DFT results

According to rev-vdW-DF2, atomic hydrogen on the Si-terminated (011) face of RhSi with the MnP structure (lattice axes b < a < c) (slab area 1.58 × 10⁻¹⁴ cm² per cell) (remark: not checked against measurements; at best metastable in rev-vdW-DF2) has a ΔE_f per adsorbate at 20.2 nm^-2 vs. H2(g), mean of -0.08 eV. At the r2SCAN level, BaAl2Si2 [I4/mmm] (r2SCAN structure) shows a ρ₀λ product along a (constant mean free path approximation) of 37.2 ×10⁻¹⁶ Ω m², a resistivity–mean free path product for transport along c, constant-λ approximation of 43.6 ×10⁻¹⁶ Ω m² and a ρλ (constant λ, from direction-averaged σ) of 39.1 ×10⁻¹⁶ Ω m². At the CCSD(T)//ωB97X-D3(BJ) level, e + GeCl3I → Cl + GeCl2I+ + 2e (dissociative ionization, gas phase) (remark: not checked against measurements) shows a thermochemical threshold at 0 K of 11.79 eV. According to rev-vdW-DF2, the bond scission of adsorbed CH3C(CH)NCCH2 that gives CH3CCH* and CH2CN* on the Si-terminated (111) surface of CoSi2 has a length of the breaking C-N bond in the transition state of 1.98 Å, a magnitude of the TS imaginary frequency with the slab atoms held fixed of 294 cm⁻¹, a net Bader charge of the adsorbate at the transition state of -2.92 e and a ZPE(TS) − ZPE(reactant state) of -0.08 eV. At the DD-PBE0 on HSE06 geometries level, v_O–Cl_O in monoclinic ZrO2 [#14] (charge -2, spin 1/2, on the O site with 4 Zr at a mean 2.21 Å and the O site with 3 Zr at a mean 2.09 Å, about C1 symmetry, nucleus: Zr with 6 O at 2.10 to 2.30 Å, with the most spin) (remark: hardly checked against measurements for such a metal; the orbital term is left out, and may be large; the isotropic part lacks core polarization) shows a ⁹¹Zr dipolar hyperfine term T (A∥ = a_iso + 2T) of 6.50 MHz. At the r2SCAN+rVV10 level, the reaction Mo(CO)6 → Mo(CO)5* + CO at a full inhibitor layer of (dimethylamino)trimethylsilane (bound by SiMe3(NMe2) + H* → SiC3H9* + C2H7N; 2.7 per nm²) on non-crystalline Al2O3 with 7.2 surface OH groups per square nanometer (1.11 nm² of surface per supercell) (remark: not checked against measurements; one patch of a glass that a learned potential made; the separated products may be too high; the slab has a lower form) shows an energy of the separated products relative to the separated reactants of 1.48 eV. At the HSE06 ΔSCF level, an O atom (bonded to 4 Hf at 2.07 to 2.53 Å; 5.2 Å into the amorphous HfO2 from the interface) in a stack of HfO2 on indium-terminated (001) InAs (remark: atoms' shifts narrowly missed their lab check; one small model of the interface) shows an O 1s core-level shift with respect to the mean binding energy in the a-HfO2 interior of -0.43 eV. According to r2SCAN-D4/SMD//B3LYP-D4 with no outer waters and a literature proton hydration energy, the aqueous half-reaction [CeCl2(H2O)6]²⁺ + H2O + e⁻ ⇌ [CeCl2(H2O)7]⁺ (remark: the same calculation in ωB97M-V/SMD missed its lab check; the method's mean absolute error on like measurements is 0.26 V; Ce's f orbital was held fixed, which can move it by several kJ/mol) has a standard electrode potential vs SHE of 1.09 V. At the scalar-relativistic Hartree-Fock level, an isolated pair of neutral Ru and Os atoms (lowest electronic state found, relative to the separate atoms) (remark: not checked against measurements; lacks spin-orbit coupling, which matters here) shows a pair interaction energy at an interatomic distance of 1.1 Å of 143.1 eV, a pair interaction energy at an interatomic distance of 1.2 Å of 87.19 eV, a pair interaction energy at an interatomic distance of 1.3 Å of 52.78 eV, a pair interaction energy at an interatomic distance of 1.4 Å of 32.08 eV, a pair interaction energy at an interatomic distance of 1.5 Å of 19.86 eV and a pair interaction energy at an interatomic distance of 1.6 Å of 12.85 eV. According to transition-state theory on r2SCAN+rVV10, (cyclopentadienyl)tris(dimethylamido)hafnium adsorbed on a full inhibitor layer of 1,2,4-triazole (bound by triazole + OH* → C2H2N3* + H2O; 3.4 per nm²), less one molecule per cell, on amorphous SiO2 with 4.1 OH per nm² (1.45 nm² cell, gas at 10 Pa) (remark: not checked against measurements; one patch of a glass that a learned potential made; the slab has a lower form; with estimated vibrations) has a log10 θ_eq of the intact molecule at 250 °C, neglecting reactions of -7.2. At the harmonic transition-state theory on r2SCAN+rVV10//rev-vdW-DF2 level, the reaction Pt(CH3)(cod)* → Pt(cod)* + CH3* on Si-terminated PtSi(011) (axes b < a < c) (cod: 1,5-cyclooctadiene) (remark: the same calculation in rev-vdW-DF2 missed its lab check on barriers) shows a log10 k_f(200 °C) in s⁻¹ of 8.9, a log10 k_f(300 °C) in s⁻¹ of 9.5, a log10 k_f(400 °C) in s⁻¹ of 9.9 and a 300 °C reverse rate constant per site at unit coverages, log10(k/s⁻¹) of -5.0. According to ωB97M-V/C-PCM//B3LYP-D4, the transformation of H2O2 plus Si(OH)(OSiH3)3 into H2O plus Si(OOH)(OSiH3)3 under aqueous conditions (pure water as a continuum only, non-dissociated solutes at 1 mol/L) (remark: checked against only a few measurements) has a reaction Gibbs energy Δ_rG at 25 °C of 23.7 kJ/mol.